DFT results

Mo1 Se1 Te1 (Pm), (001)-plane biaxial strain: +1.6%; PBE+D2; electron effective mass 0.79 mₑ
Ga3 In2 N6 Sc1 (P31m); PBEsol; electron effective mass 0.19 mₑ
O7 Sc1 Si2 Y1 (C2); mBJ; electron effective mass 3.14 mₑ
YAgF4 (R-3m); PBE; electron effective mass 0.62 mₑ
Cl2 K1 Tl1 (P-3m1); PBE; electron effective mass 0.46 mₑ
Pb1 Se1 Te1 Zn1 (P3m1), constrained to the PbCdSeTe lattice; PBE; electron effective mass 0.18 mₑ
ordered Mg0.75Hg0.25O (Cm); PBEsol; electron effective mass 0.27 mₑ
SnSi4Ge5 (I-4m2); r2SCAN; electron effective mass 0.29 mₑ
Cl3 Cs1 Tl1 (Fm-3m), +2% axial strain along [111] at fixed cross-section; r2SCAN; electron effective mass 0.31 mₑ
Ba2 N2 O12 Si6 Sr1 (P3), at p = 3 GPa; PBE; electron effective mass 0.49 mₑ
O3 Sn1 Zn1 (R32), at p = 5 GPa; r2SCAN; electron effective mass 0.23 mₑ
β-Si3N4; r²SCAN+rVV10; electron effective mass 0.49 mₑ [observed: Si3N4 (amorphous): electron mass 0.5 m_e (film, approximate value)]
Al2 La1 O6 Sc1 (R3); PBEsol (remark: doubtful); electron effective mass 3.37 mₑ
O3 W1 (Cmcm), (010)-plane biaxial strain: +0.8%; vdW-DF-cx; electron effective mass 0.33 mₑ [observed: unstrained O3 W1 (P21/c): electron mass 0.9 m_e (298 K, approximate value)]
Hf1 O8 Ti2 Zr1 (C2/m), (100)-plane biaxial strain: +1%; PBEsol (remark: doubtful); electron effective mass 0.96 mₑ
ordered In0.5Ga0.5N (P3m1), +3.6% shear deformation between [0001] and [1-100]; r2SCAN; electron effective mass 0.08 mₑ
Li4 O4 Ti1 (Cmcm), +2.25% shear deformation between [001] and [010]; LDA (remark: doubtful); electron effective mass 3.81 mₑ
GaAl3P3As (Cm), -1% biaxial strain in the (001) plane; PBEsol+D3(BJ); electron effective mass 0.33 mₑ
Al1 B5 N6 (P-62m), uniaxial [1-100] strain of -4.5%; GFN1-xTB (tight binding) (remark: doubtful); electron effective mass 1.21 mₑ
Ge1 Sb4 Sn1 Te8, freestanding sheet; r2SCAN (remark: doubtful: the k-points may have missed a band edge, or a crossing of bands); electron effective mass 0.13 mₑ
ordered Ge0.5Si0.5O2 (P2_1), (001)-plane biaxial strain: +3%; PBEsol; electron effective mass 0.56 mₑ
14H-SiC (P3m1), (0001)-plane biaxial strain: -1.6%; PBE+D3(BJ); electron effective mass 0.49 mₑ [observed: unstrained SiC (α, P63mc): electron mass 0.6 m_e (averaged effective mass)]
orthorhombic MgSiN2; PBEsol; electron effective mass 0.35 mₑ
Ga1 O3 Sc1 (R-3), constrained to the InGaO3 lattice; LDA; electron effective mass 0.50 mₑ